Calculated properties

Crystal, Space group, Case, Functional, Remark, Result
Ag3 Au5, Amm2, -, HSE06 hybrid DFT, -, volume 17.6 Å³ per atom
Cu3 In2 Pd1 Zr2, P-4m2, -, MACE-MPA-0 (machine-learned potential), -, ΔH_f -0.36 eV per atom
VSb2, I4/mcm, -1% biaxial strain in the (110) plane, PET-OMat-S (machine-learned potential), without LO-TO splitting, top zone-centre optical mode 253 cm-1
Y2CoPdC, P4/mmm, -, r2SCAN meta-GGA, -, DOS within ~0.2 eV of E_F 0.446 states/eV per atom; ħω_p (directional average) 4.589 eV; ab-plane unscreened plasma frequency 3.610 eV; unscreened plasma frequency along c 6.092 eV; orientation-averaged ρλ product 13.41 10⁻¹⁶ Ω m²; basal-plane ρλ 20.63 10⁻¹⁶ Ω m²
Cu2 Hg1 O4, I41/amd, -, r2SCAN meta-GGA, -, hole conductivity effective mass (directional harmonic mean) 1.455 m_e
Nb1 Si1 Ta1, Fmmm, -, HSE06 hybrid DFT, -, DOS within ~0.2 eV of E_F 0.403 states/eV per atom
strontium dioxide, Immm, at 2.5 GPa, HSE06 hybrid DFT, -, longest Sr–X distance (X = first-shell neighbor) 2.546 Å; volume strain ε_V -2.878 %
D022 TiAl3, I4/mmm, -, EAM (force field), doubtful: it relaxed to a cell whose proportions differ from the given one's by over 8%, volume 16.7 Å³ per atom
Mg1 S2 Se1 Zn2, P3m1, at the lattice parameters of CdZn2S2Se, HSE06 hybrid DFT, -, calculated E_gap 2.67 eV
Pb4SnS3Se2, Imm2, -, r2SCAN meta-GGA, -, volume 27.4 Å³ per atom
Cu1 H3 Ni1, Pm-3m, at the lattice parameters of LiNiH3, WC, -, magnetic moment per atom 0.00 μB/atom
Ge1 O6 Y2 Zn1, R3, -, DFT (PBEsol), -, elastic tensor component C33 128.6 GPa; elastic tensor component C44 52.90 GPa; Hill-averaged Poisson ratio 0.304; polycrystalline longitudinal sound velocity 5.854 km/s; isotropic aggregate V_S 3.107 km/s; θ_D^el 459.8 K